First-principles data

Crystal  Symmetry  Case  Theory  Remark  Result
BCFeNb  P4/nmm  -  LDA+SOC  -  DOS within ~0.2 eV of E_F 0.593 states/eV per atom; largest single-site spin moment (m_max) 1.361 μB; largest magnitude of the atomic orbital moment μ_L 0.035 μB
Ag2LiSb2Yb  P-3m1  +1.5% biaxial strain in the (0001) plane  HSE  -  DOS within ~0.2 eV of E_F 0.319 states/eV per atom
Cu3Pt  Pm-3m  -  LDA  -  DOS within ~0.2 eV of E_F 0.474 states/eV per atom; average electron speed at the Fermi level 5.664 10⁵ m/s
Ag2Co2Cu  I4mm  -  AM05  -  DOS within ~0.2 eV of E_F 0.606 states/eV per atom; degree of spin polarisation around E_F -52.70 %; largest single-site spin moment (m_max) 1.649 μB
Co3GeMn2  P-3m1  -  rMS-RPBEl  -  DOS within ~0.2 eV of E_F 0.355 states/eV per atom; degree of spin polarisation around E_F 97.41 %; largest single-site spin moment (m_max) 3.079 μB
CuRu2Ti3  P4/mmm  -  r²SCAN  -  DOS within ~0.2 eV of E_F 0.678 states/eV per atom
GeV5  Cmmm  +1.5% biaxial strain in the (100) plane, other dimensions held  mBEEF  -  DOS within ~0.2 eV of E_F 0.901 states/eV per atom
Gd2InPd6  P-3m1  -  r²SCAN  doubtful  DOS within ~0.2 eV of E_F 0.355 states/eV per atom
Fe2SiZn  P4/mmm  +1.5% uniaxial strain along [001]  LDA (VWN)  -  DOS within ~0.2 eV of E_F 0.942 states/eV per atom; average electron speed at the Fermi level 2.770 10⁵ m/s; degree of spin polarisation around E_F -62.57 %; largest single-site spin moment (m_max) 0.689 μB
ordered Dy2Sn0.5Si0.5S  I-4m2  -  GGA-PBEsol  -  DOS within ~0.2 eV of E_F 3.580 states/eV per atom; degree of spin polarisation around E_F -87.58 %; largest single-site spin moment (m_max) 4.716 μB
FeNi2S4  C2/m  on the lattice of FeV2S4  LDA  -  DOS within ~0.2 eV of E_F 0.726 states/eV per atom; degree of spin polarisation around E_F -29.93 %; largest single-site spin moment (m_max) 0.572 μB
ordered TiP0.5Sb0.5  P6_3/mmc  -2% uniaxial strain along [11-20]  HSE  -  DOS within ~0.2 eV of E_F 0.269 states/eV per atom; strain energy 3.237 meV/atom; axial stress under uniaxial loading (tensile positive) -3.007 GPa
BiKO6Ru2  P4/mmm  -  GGA-PBEsol  -  DOS within ~0.2 eV of E_F 0.528 states/eV per atom; modulus of rigidity (Hill average) 80.21 GPa; Hill Young's modulus E_H 211.9 GPa; single-crystal elastic constant C11 303.9 GPa; single-crystal elastic constant C12 107.6 GPa; single-crystal elastic constant C13 146.4 GPa
BaCoLaMg2  P4/mmm  -  PBEsol+SOC  -  DOS within ~0.2 eV of E_F 0.761 states/eV per atom
C4SiTa2W  P3m1  +1.5% biaxial strain in the (0001) plane  GGA-PBEsol  -  DOS within ~0.2 eV of E_F 0.502 states/eV per atom; strain energy 4.866 meV/atom; average in-plane normal stress (+ tensile, − compressive) 4.244 GPa
Al2Ir3Ta  P4/mmm  at 20 GPa  HSE  -  DOS within ~0.2 eV of E_F 0.208 states/eV per atom